Simulation summary

* vacant Ga site near the interface of pseudomorphic Al0.25Ga0.75N on GaN(0001), 1.0 Å from interface 2 into the Al0.25Ga0.75N facing the N-polar (000-1) face of GaN, bonded to 4 N: r2SCAN meta-GGA (remark: one site in one model; a broken-symmetry spin state; the same calculation in HSE06 missed its lab check) effective correlation energy U (charge 0) 0.92 eV
* InP (F-43m), P PKA, T = 0 K, N = 144 atoms, CN = 4 (In), PKA direction [0.75 0.4 1], 54° off the PKA→In bond vector, impact parameter b = 1.4 Å to P 3.9 Å ahead: r2SCAN molecular dynamics (remark: may be off, as a trajectory didn't conserve energy well) greatest kinetic energy of any other atom (after a recoil of 10.9 eV) 0.6 eV
* α-GaN, complex formed by interstitial N and a Sc-on-Ga substitution (N_i–Sc_Ga), charge -1, atom: Ga with 5 N at 1.96 to 2.17 Å, 2.2 Å from the defect: PBEsol ΔSCF on r2SCAN geometries (remark: such values missed their lab check, which had only other elements) core-level Ga 2p binding-energy shift (relative to the perfect crystal) -0.72 eV
* gaseous Cr(CO)4(PF3), name: tetracarbonyl(trifluorophosphine)chromium: G0W0@ωB97X-D3(BJ)//ωB97X-D3(BJ) (remark: not checked against measurements) binding energy of occupied level 19 (counted from the highest, with levels of like energy grouped) 34.1 eV, binding energy of occupied level 20 (counted from the highest, with levels of like energy grouped) 34.9 eV, binding energy of occupied level 21 (counted from the highest, with levels of like energy grouped) 38.4 eV, binding energy of occupied level 22 (counted from the highest, with levels of like energy grouped) 39.9 eV
* RuSi (Pm-3m), Pt migration by the vacancy mechanism, on Ru's site, paired with a vacancy of Ru, rich limits set by the pure elements or spontaneous vacancies, ignoring other compounds: RPBE on r2SCAN geometries (remark: the same calculation in r2SCAN missed its lab check; may not be converged with the cell's size; an upper bound; diffusion in real samples may be far faster) activation energy of diffusion with equilibrium vacancies (Ru-rich) 4.42 eV, activation energy of diffusion with equilibrium vacancies (Si-rich) 3.95 eV
* polar orthorhombic (Pca21) Hf0.5Zr0.5O2 with Ge on 3.12% of the cation sites and Ce on 3.12% of the cation sites, stress-free, one quasi-random Hf15Zr15GeCeO64 cell, uniform polarization reversal with oxygen crossing the cation planes, through Pbcm: r2SCAN meta-GGA (remark: the same calculation in r2SCAN+rVV10 missed its lab check; real films switch at far lower fields) intrinsic coercive field from the path's steepest slope (forward) 15.9 MV/cm, intrinsic coercive field from the path's steepest slope (backward) 16.8 MV/cm
* hydroxylated wurtzite ZnO(0001) (5.6 bridging OH/nm²), surface Zn atom (bonded to 3 O, and to N of the adsorbate; 1.3 Å below the adsorbate-free surface's top heavy atom; one of 3 alike) beside the adsorbed product of the step OH* + N2H4 → NHNH2* + H2O, 0.92 nm⁻² coverage: PBEsol ΔSCF on r2SCAN+rVV10 geometries (remark: the slab has an unscreened polarization field; the slab's own field lowers the top's lines by roughly 0.2 eV against the substrate's; its calibration, in a metal, may not carry over; the product may have lower forms) core-level Zn 2p3/2 binding energy (from the vacuum level of the adsorbate-free surface, calibrated to one measured line) 1024.24 eV
* reactant-side complex (gas-phase ligand exchange, Ta(CH3O)5 + Zn(C2H5)2 → Ta(C2H5)(CH3O)4 + Zn(C2H5)(CH3O)), total electron spin 0: PW6B95-D3(BJ)//ωB97X-D3(BJ) (remark: not checked against measurements) enthalpy at 298 K relative to the separated reactants -49.5 kJ/mol
* zinc-blende BP (F-43m), interstitial K (K_i), each chemical potential set to the energy per atom of the pure element: r2SCAN with HSE06 band edges (remark: a lower state may be missing; not converged with the cell's size; not checked against measurements) formation energy with Fermi level in mid gap 10.89 eV, most stable charge with Fermi level in mid gap 1 e
* 6-atom Sn cluster on clean beta-phase Si3N4(0001), lowest-energy geometry found, no chemical reaction with the support: GGA-PBEsol (remark: the same calculation in r2SCAN+rVV10 missed its lab check; the program warned about an electronic state; the surface is metastable, as it has a lower form) binding energy per atom against free atoms (positive if bound) 4.60 eV
* CH2CHCH2 on the Si-terminated IrSi(011) surface (axes b < a < c) with a precoverage of 5.1 Cl per nm², in-plane cell area 1.57 nm²: RPBE//rev-vdW-DF2 (remark: the same calculation in rev-vdW-DF2 missed its lab check on clean surfaces) formation energy (against CH4(g) and H2(g)) 4.29 eV, change in adsorption energy from the clean surface (positive if weaker) 1.37 eV
* W(110) with O occupying threefold hollows at half-monolayer coverage, (2×1), band of the rock of CH3 bonded to N (the 2nd highest in wavenumber of 3 such; one mode per cell) at the reacting site after the step SiMe3(NMe2) → SiMe3* + NMe2*, in-plane cell area of 1.1 nm²: rev-vdW-DF2 (remark: not checked against measurements; the product may have lower forms) infrared intensity (per cell, field normal to the surface) 0.4 km/mol
* one niobium atom incorporated on the rhodium sublattice of RhAl at 0.2 Å below the Al/Rh-terminated (110) face: r2SCAN+rVV10 on rescaled rev-vdW-DF2 geometries (remark: the same calculation in rev-vdW-DF2 missed its lab check on pure metals) substitution energy (Nb taken from solid Nb, Rh returned to solid Rh) 2.50 eV, segregation energy (from the like site 4.3 Å deep, negative if this site is favored) -0.98 eV
* hydroxylated anatase TiO2(001) slab with 4.7 terminally bound OH per nm² of surface, Al atom (in AlCl2; bonded to 2 Cl, and to 2 O of the surface) of the adsorbed product of the step O-H* + AlCl3 → O-AlCl2* + HCl, 0.78 nm⁻² coverage: PBEsol ΔSCF on r2SCAN+rVV10 geometries (remark: its lab check passed, but had no case like this; the real surface's full reconstruction is left out; its calibration, in a metal, may not carry over; the product may have lower forms) core-level Al 2p3/2 binding energy (from the vacuum level of the adsorbate-free surface, calibrated to one measured line) 79.69 eV
* monoclinic (P21/c) ZrO2 with Ge on 6.25% of the cation sites and Ti on 6.25% of the cation sites, stress-free, one quasi-random Zr28Ge2Ti2O64 cell: HSE06 on r2SCAN+rVV10 geometries (remark: not checked against measurements; the polar phase is strongly distorted) highest filled level relative to the polar Pca21 phase's (aligned at the anions) 0.11 eV, lowest empty level relative to the polar Pca21 phase's (aligned at the anions) -0.03 eV
* 6-atom Sn cluster adsorbed on Si(111) whose top Si atoms each carry one CH3, lowest-energy geometry found, no chemical reaction with the support: GGA-PBEsol (remark: the same calculation in r2SCAN+rVV10 missed its lab check) binding energy per atom against isolated adatoms (positive if bound) 2.57 eV, energy to split into adsorbed clusters of 4 and 2 atoms 4.40 eV, energy to split into adsorbed clusters of 3 and 3 atoms 5.02 eV
* amorphous In-Ga-Zn oxide (In:Ga:Zn = 1:3:6), O atom (bonded to 1 Ga and 2 Zn; 2.94 Å from the defect) at an O vacancy (charge 0; the missing O was bonded to 2 Ga and 1 Zn; nearest metals Ga at 1.0 Å, Ga at 2.0 Å, Zn at 2.4 Å, Zn at 3.1 Å and Zn at 3.6 Å): HSE06 on r2SCAN geometries (remark: such values missed their lab check; a learned potential made the glass) quadrupole coupling C_Q of ¹⁷O 4.82 MHz
* one adsorbed B atom on an Al(111) substrate: RPBE (remark: not checked against measurements; the adatom is metastable, as it's lower once it enters or rearranges the surface) adsorption energy from the free atom (negative if bound) -4.377 eV
* MoCp(CO)2(NO) adsorbed on Mo(321) precovered with 6.6 CO per nm², in-plane cell area 1.67 nm²: rev-vdW-DF2 longest C-O bond length within the adsorbate 1.40 Å, Mo-N bond length within the adsorbate 2.07 Å, N-O bond length within the adsorbate 1.40 Å
* Bi3SbTe6 (R-3m), Se-on-Te substitution (Se_Te), chemically ordered alloy, 3a site, 6 Bi neighbors, mean bond length 3.26 Å: r2SCAN+rVV10 with HSE06 band edges (remark: this method missed its lab check) only stable charge 0.00 e
* freestanding (100)-oriented cubic fluorite CeO2 (Fm-3m) film 6 cation layers thick, HCl adsorbed on both faces, 1 per 29 Å² on each: r2SCAN+rVV10 (remark: not checked against measurements) surface energy (mean of both faces, relative to the crystal and free HCl at 0 K) 0.71 J/m2, energy relative to the bulk cubic (fluorite, Fm-3m) phase and free HCl at 0 K 217.4 meV per cation, energy change from the bare film (per HCl taken up, negative if favorable) -2.224 eV
* a-GaZnO (Ga:Zn = 2:1), Ga atom (bonded to 3 O and 1 H; to 4 O without the defect; 1.73 Å from the defect) at an O vacancy holding two H (charge 0; as two H on metals; the missing O was bonded to 3 Ga; nearest metals Ga at 1.8 Å, Ga at 2.1 Å, Ga at 2.2 Å, Zn at 3.4 Å and Ga at 3.5 Å): r2SCAN meta-GGA (remark: such values missed their lab check; a learned potential made the glass) quadrupole coupling C_Q of ⁷¹Ga 27.9 MHz, field-gradient asymmetry η 0.78
* a-InZnO (In:Zn = 1:3), O atom (bonded to 4 Zn; 3.95 Å from the defect) at interstitial H (charge -1; as H on metal; nearest metals Zn at 1.6 Å, Zn at 1.7 Å, Zn at 2.0 Å, Zn at 2.6 Å and Zn at 3.4 Å): r2SCAN meta-GGA (remark: such values missed their lab check; a learned potential made the glass; usually not the lowest form at this charge) quadrupole coupling C_Q of ¹⁷O -1.84 MHz, field-gradient asymmetry η 0.74
* the reaction TiF4* → TiF3* + F* on Al-terminated Al3Ti(110) precovered with 17.9 Ti per nm², 1.4 nm² cell: RPBE//rev-vdW-DF2 (remark: the surface itself rearranges; the program warned about an electronic state) energy of the transition state relative to the gas-phase reactant -3.87 eV, energy of the transition state less that on the clean surface, both relative to the gas -3.56 eV